At the PBEsol + Landauer transport level, Zn at the Σ3 (111)[1-10] symmetric tilt grain boundary (coherent twin) in fcc Cu (substituting for Cu, 6.02 solute atoms per nm²) (remark: the same calculation in r2SCAN missed its lab check on pure metals' clean boundaries; the solute hardly binds there; the solute's site lies off the boundary plane; may not be converged) shows a solute contribution to the specific grain boundary resistance of 0.0191 fΩ m², a RA of 0.0457 fΩ m², a ⟨R⟩, average electron reflection probability of 4.85 % and a conductance per area from the Landauer formula of 1.061 ×10¹⁵ S/m².

At the LAK + Landauer transport level, sulfur at a Σ5 (001) twist boundary in body-centered cubic molybdenum (interstitial solute, 2.01×10¹⁴ atoms/cm²) (remark: the same calculation in r2SCAN missed its lab check on pure metals' clean boundaries; may not be converged) shows a solute contribution to the specific grain boundary resistance of 0.3 fΩ m², a RA of 1.49 fΩ m², a ⟨R⟩, average electron reflection probability of 64.0 % and a conductance per area from the Landauer formula of 0.4300 ×10¹⁵ S/m².

According to PBEsol + Landauer transport, an interstitial F solute at the symmetric Σ5 (210) grain boundary with tilt axis [001] in CsCl-structure NiAl (GB solute coverage = 5.45 atoms nm⁻²) (remark: the same calculation in r2SCAN missed its lab check on pure metals' clean boundaries; the solute changed the boundary's structure; may not be converged) has a solute contribution to the specific grain boundary resistance of 0.895 fΩ m², a RA of 1.68 fΩ m², a ⟨R⟩, average electron reflection probability of 63.1 % and a conductance per area from the Landauer formula of 0.3764 ×10¹⁵ S/m².

At the r2SCAN + Landauer transport level, Al at the (10$\bar{1}$2)[1$\bar{2}$10] symmetric tilt boundary in hexagonal close-packed Ru (occupying Ru lattice sites, 2.92 solutes per nm²) (remark: this method missed its lab check on pure metals' clean boundaries; may not be converged) shows a solute contribution to the specific grain boundary resistance of 0.039 fΩ m², a RA of 0.583 fΩ m², a ⟨R⟩, average electron reflection probability of 50.4 % and a conductance per area from the Landauer formula of 0.8631 ×10¹⁵ S/m².

According to PBEsol + Landauer transport, S solute at the fcc Rh Σ5 (001) twist boundary (occupying Rh lattice sites, 2.77 solutes per nm²) (remark: the same calculation in r2SCAN missed its lab check on pure metals' clean boundaries; the solute changed the boundary's structure; may not be converged) has a solute contribution to the specific grain boundary resistance of 0.146 fΩ m², a RA of 0.567 fΩ m², a ⟨R⟩, average electron reflection probability of 57.2 % and a conductance per area from the Landauer formula of 1.009 ×10¹⁵ S/m².

According to r2SCAN + Landauer transport, B at the Σ3(112)[1$\bar{1}$0] symmetric tilt GB in fcc Ir (interstitial solute, 2.76×10¹⁴ atoms/cm²) (remark: this method missed its lab check on pure metals' clean boundaries; may not be converged) has a solute contribution to the specific grain boundary resistance of -0.050 fΩ m², a RA of 0.525 fΩ m², a ⟨R⟩, average electron reflection probability of 51.2 % and a conductance per area from the Landauer formula of 0.9759 ×10¹⁵ S/m².